According to DFT (r2SCAN), B on Ga's site next to interstitial F in wurtzite GaN [P63mc] (in its lowest form at each charge) (remark: not checked against measurements) has a minimum principal component of the elastic dipole tensor, charge state -1, Fermi level at the valence band maximum (positive for expansion) of -7.5 eV, a middle eigenvalue of the elastic dipole tensor, charge state -1, EF at the valence band maximum (positive for lattice expansion) of -7.5 eV and a largest principal value of the elastic dipole tensor in charge state -1 with the Fermi level at the VBM (positive for lattice expansion) of 23.3 eV.
At the DFT (r2SCAN) level, substitutional Zn in diamond (C) (most stable geometry for each charge state) shows a minimum principal component of the elastic dipole tensor, charge state -1, Fermi level at the valence band maximum (positive for expansion) of 21.1 eV, a middle eigenvalue of the elastic dipole tensor, charge state -1, EF at the valence band maximum (positive for lattice expansion) of 32.8 eV and a largest principal value of the elastic dipole tensor in charge state -1 with the Fermi level at the VBM (positive for lattice expansion) of 32.8 eV.